Formula; Space group; Case; Theory; Surface energy σ [J/m2]
CuAu-ordered InAlAs2; -; (112)-oriented surface; r2SCAN+rVV10; 0.82
ZnSnAsP; Cc; (001)-oriented surface; r2SCAN+rVV10; 0.96
Ni3Cu13; Amm2; (101)-oriented surface, spin-restricted; r2SCAN; 1.75
BiMoO4; Cmcm; (131)-oriented surface; r2SCAN; 0.98